Calculated properties

With r2SCAN+rVV10, we obtain for Li₂FrI₃ (P4̄m2) an average QTAIM charge of Fr of 0.81 e, an average QTAIM charge of Li of 0.89 e and an average QTAIM charge of I of -0.87 e. With DFT-r2SCAN, we obtain for NiCu₂Se₂ (Ibam) an average Bader volume of Cu of 12.1 Å3, an average Bader volume of Ni of 11.0 Å3 and an average Bader volume of Se of 20.8 Å3.